First-principles data

When a (10-10) surface slab of Ta2NbP3 (approximately 10 Å in thickness, {11-20}-oriented in the parent hexagonal frame, tungsten in place of the outermost tantalum) is calculated with mBEEF, the WF is 4.42 eV.
When V_Ba^0 in hcp barium metal (supercell size: 36 atoms) is calculated with r²SCAN+D3(BJ), the DOS within ~0.4 eV of EF is 1.768 states/eV per atom.
When Pb2HgSnTe3Se (space group Pm) is calculated with PET-MAD-S 1.6 (machine-learned potential), the Debye temperature (elastic) is 136.4 K.
We ran HISS on a (10-10) film of Cs2CaCdI6 (about 7 Å thick, with Br for the outermost I) and found that its ionization potential (IP) is 6.37 eV.